Calculated properties

Pd6PtAu3 (space group Pbam, #55) was studied in r²SCAN, where its size of the spin moment per platinum atom with spin-orbit interaction included equals 0.20 Bohr magnetons and its net spin moment μS from a spin-orbit calculation equals 1.18 μB per formula unit.
UBr2F (space group R3m, #160) was studied in r2SCAN+rVV10 shifted to the HSE06 gap, where its calculated absorption onset relative to the band gap equals 0.29 eV, its direct absorption edge (α = 10 μm⁻¹) equals 2.92 eV, its α_dir(589 nm) equals 0.00 per μm and its theoretical maximum power conversion efficiency of a 0.5 μm thick solar cell from direct absorption equals 10.0 %.